When the gas-phase reaction Si(CH3)2(N(CH3)2)2 + Si(OH)(OSiH3)3 → Si(CH3)2(N(CH3)2)(OSi(OSiH3)3) + HN(CH3)2 (second reactant: a molecular model of a lone silanol; surface modeled: silica) is calculated with ωB97M-V//ωB97X-D3(BJ), the κ_Eckart (highest TS, 100 °C) is 1, the κ_Eckart (highest TS, 200 °C) is 1, the κ_Eckart (highest TS, 300 °C) is 1 and the κ_Eckart (highest TS, 400 °C) is 1.